DFT results

ZnSc2O4 spinel was studied in SevenNet-0 (machine-learned potential), where its modulus of rigidity (Hill average) equals 61.94 GPa, its VRH-averaged elastic modulus E equals 162.5 GPa, its c11 equals 208.6 GPa, its c12 equals 111.7 GPa, its c44 equals 72.96 GPa and its VRH Poisson's ratio equals 0.312.
Within PET-OMat-S (machine-learned potential), MnP-type palladium monogermanide (space group Pnma) is found to have an E_f of -0.45 eV/atom.